Simulation summary

GGA-PBE run on ordered AlP0.75As0.25 in #160, +3% [0001]/[11-20] shear strain finished: lowest optical phonon at the zone centre (negative if imaginary) = 68.54 cm⁻¹, mean electronic relative permittivity = 8.477, long-wavelength refractive index (mean over directions) = 2.912
CHGNet 0.3.0 (machine-learned potential) run on CaCeFe2O6 in #155 finished: lowest optical phonon at the zone centre (negative if imaginary) = -105.6 cm⁻¹
GGA-PBE run on Ta2O5 (tantalum pentoxide) in #65, under uniaxial strain of +3% in the [100] direction finished: lowest optical phonon at the zone centre (negative if imaginary) = -72.69 cm⁻¹, mean electronic relative permittivity = 5.496, long-wavelength refractive index (mean over directions) = 2.344; vs experimental value: unstrained Ta2O5 (phase not stated): electronic permittivity 4.84 (refractive index squared), refractive index 2.28 (at 400 nm)
PET-OMat-S+D3(BJ) (machine-learned potential) run on B6N7Sc in #42 finished: lowest optical phonon at the zone centre (negative if imaginary) = -272.1 cm⁻¹
MACE-MPA-0 (machine-learned potential) run on ordered Sc0.375Ga0.25Al0.375N in #6 finished: lowest optical phonon at the zone centre (negative if imaginary) = 113.0 cm⁻¹
PET-OMAD-S (machine-learned potential) run on Al5AuW2 in #123 finished: lowest optical phonon at the zone centre (negative if imaginary) = 13.14 cm⁻¹
GGA-PBEsol run on ordered Ge0.5Sn0.5O2 in #186 finished: lowest optical phonon at the zone centre (negative if imaginary) = -143.6 cm⁻¹, mean electronic relative permittivity = 2.557, long-wavelength refractive index (mean over directions) = 1.599, birefringence (extraordinary less ordinary index) = 0.000
PET-OMAD-S (machine-learned potential) run on ordered Sc0.5In0.5N in #166, under biaxial strain of -2.4% in the (0001) plane finished: lowest optical phonon at the zone centre (negative if imaginary) = 144.4 cm⁻¹
PET-OMAD-S (machine-learned potential) run on Al2InN6Sc3 in #156, at p = 8 GPa finished: lowest optical phonon at the zone centre (negative if imaginary) = 95.60 cm⁻¹
RPBE run on C2SiTa in #115 finished: lowest optical phonon at the zone centre (negative if imaginary) = 193.7 cm⁻¹
AM05+U run on CuO in P42/mmc finished: lowest optical phonon at the zone centre (negative if imaginary) = 166.7 cm⁻¹
SevenNet-0 (machine-learned potential) run on GeMoSi5W2 in #8 finished: lowest optical phonon at the zone centre (negative if imaginary) = 70.37 cm⁻¹
GGA-PBE run on HgZnTe2 in P-4m2, -1.5% uniaxial strain along [001] finished: lowest optical phonon at the zone centre (negative if imaginary) = 29.19 cm⁻¹
rigid-ion Morse (force field) run on BaO3Sr2 in #164, under uniaxial strain of -2% in the [0001] direction finished: lowest optical phonon at the zone centre (negative if imaginary) = 91.30 cm⁻¹
r²SCAN run on Al3As2Sb in #119 finished: lowest optical phonon at the zone centre (negative if imaginary) = 79.83 cm⁻¹
MACE-MPA-0 (machine-learned potential) run on hexagonal cadmium selenide, uniaxially strained by +3% along [0001], zero transverse strain finished: lowest optical phonon at the zone centre (negative if imaginary) = 37.63 cm⁻¹
MACE-MPA-0+D3(BJ) (machine-learned potential) run on Sc2CdSnO6 in P-6m2 finished: lowest optical phonon at the zone centre (negative if imaginary) = -223.4 cm⁻¹
GFN1-xTB (tight binding) run on wurtzite gallium arsenide in #186, under uniaxial strain of +1.2% in the [0001] direction finished: lowest optical phonon at the zone centre (negative if imaginary) = 48.36 cm⁻¹
GGA-PBE run on 2H-silicon carbide, under biaxial strain of +1% in the (0001) plane finished: lowest optical phonon at the zone centre (negative if imaginary) = 257.3 cm⁻¹, mean electronic relative permittivity = 7.097; vs experimental value: unstrained SiC (2H, P63mc): electronic permittivity 6.84 (along c)
MACE-MPA-0 (machine-learned potential) run on CaO2Zn in #166 finished: lowest optical phonon at the zone centre (negative if imaginary) = 108.0 cm⁻¹
SevenNet-l3i5 (machine-learned potential) run on As2Au2Sr in #129 finished: lowest optical phonon at the zone centre (negative if imaginary) = -36.41 cm⁻¹
GGA-PBEsol run on N4NbZr3 in #65, +2.25% [001]/[010] shear strain finished: lowest optical phonon at the zone centre (negative if imaginary) = 138.3 cm⁻¹
PET-MAD-S 1.6 (machine-learned potential) run on HgPbSe2 in #123 finished: lowest optical phonon at the zone centre (negative if imaginary) = 29.38 cm⁻¹
GGA-PBEsol run on As2Cs2Pd in #63 finished: lowest optical phonon at the zone centre (negative if imaginary) = 39.44 cm⁻¹
PET-OMAD-S (machine-learned potential) run on Hf2Si6Ti in #21 finished: lowest optical phonon at the zone centre (negative if imaginary) = 89.44 cm⁻¹
GGA-PBEsol run on MoTe2 (molybdenum ditelluride), two-dimensional crystal, under an in-plane biaxial strain of -0.5% finished: lowest optical phonon at the zone centre (negative if imaginary) = 118.2 cm⁻¹
PET-OMAD-S (machine-learned potential) run on Ag3Cu3Sn2 in #6 finished: lowest optical phonon at the zone centre (negative if imaginary) = 58.07 cm⁻¹
GGA-PBE run on BrGa2Sb in #166 finished: lowest optical phonon at the zone centre (negative if imaginary) = -67.16 cm⁻¹
rVV10 run on alpha-PtO2 in P-3m1 finished: lowest optical phonon at the zone centre (negative if imaginary) = 487.5 cm⁻¹
GGA-PBE run on MgW2 in Fd-3m finished: lowest optical phonon at the zone centre (negative if imaginary) = 91.11 cm⁻¹
GGA-PBE run on ordered Sr0.5Ca0.5NbO3 in #123 finished: lowest optical phonon at the zone centre (negative if imaginary) = -147.2 cm⁻¹
PET-OMat-S (machine-learned potential) run on AlAsCe2Co2 in #99 finished: lowest optical phonon at the zone centre (negative if imaginary) = 73.27 cm⁻¹